First-principles data

r2SCAN+rVV10 gives a C atom (bonded to 3 H and N; one of 6 alike) of gaseous (tert-butylimido)tris(dimethylamido)tantalum (Ta(NtBu)(NMe2)3) (in the isolated-molecule limit) a shortest bond length C-H of 1.09 Å, a longest bond length C-H of 1.10 Å and a bond length C-N of 1.45 Å. r2SCAN+rVV10//rev-vdW-DF2 predicts that CCC on O-precovered Ru(10-15) (14.8 O/nm²) (slab area 1.35 × 10⁻¹⁴ cm² per cell) (remark: the same calculation in rev-vdW-DF2 missed its lab check on clean surfaces; the layer rearranges into a higher form than its reference, and a lower one may exist; the search may have missed a lower arrangement of the layer) has a formation energy (against CH4(g) and H2(g)) of 8.58 eV and a change in adsorption energy from the clean surface (positive if weaker) of 4.31 eV. LAK + Landauer transport gives Zn at the Σ9 (114)[1-10] symmetric tilt grain boundary in bcc Mo (substituting for Mo, 2.37 solute atoms per nm²) (remark: the same calculation in r2SCAN missed its lab check on pure metals' clean boundaries; may not be converged) a specific resistance added to the clean boundary's of -0.087 fΩ m², a specific resistance of 0.872 fΩ m², a mean electron reflection probability of 50.8 % and a Landauer conductance per area of 0.5825 ×10¹⁵ S/m². r2SCAN+rVV10 predicts that a free-standing HfO2 slab (parent phase: tetragonal P42/nmc, orientation: (101), cation layers: 5) (HF adsorbed on both surfaces at 4 per 45 Å² each, indexed to lattice parameters 3.6, 3.6 and 5.2 Å) (remark: not checked against measurements; it may have no barrier to the lower form; only metastable) has a surface stress along the cell's 7.13 Å edge (positive if tensile) of -1.96 N/m, a surface stress perpendicular to the cell's 7.13 Å edge (positive if tensile) of -0.34 N/m and a magnitude of the shear surface stress along the cell's 7.13 Å edge of 0.29 N/m. DFT (r2SCAN) predicts that interstitial H in amorphous InGaZnO4 (cooled at 270 K/ps) (charge +1, as a hydroxyl whose O is bonded to Zn at 2.08 Å, Zn at 2.11 Å, In at 2.19 Å, with the next O 2.21 Å from H) (remark: a learned potential made the glass; this method's wavenumbers just missed their lab check) has a harmonic O-H stretch wavenumber of 3581 cm-1, a O-H bond length of 0.975 Å and a Bader charge of H of 0.60 e. DFT (r2SCAN) predicts that Si3Ge (P-4m2) containing 1.5×10²¹ Bi atoms/cm³ in place of 4.17% of the Si atoms (ordered alloy, periodic array of neutral dopants, site beside 2 Si and 2 Ge, at the undoped r2SCAN lattice, site symmetry mm2, no spin-orbit coupling) (remark: not checked against measurements; another form is close in energy, and other methods may prefer it; the sampled k-points may miss some valleys) has a Fermi level above the conduction band edge (undoped host with as many electrons in jellium) of 0.534 eV. RPBE on r2SCAN+rVV10 geometries gives one Cr adatom on free-standing monolayer 1H-MoS2 with one Mo replaced by Nb (remark: not checked against measurements; assumes that the spin changes freely) a barrier to pass through the sheet from where it lands of 3.82 eV. CCSD(T)//ωB97X-D3(BJ) gives the gas-phase dissociation SiH2(NH2) → SiH(NH2) + H (remark: not checked against measurements) a bond dissociation energy at 0 K of 2.15 eV.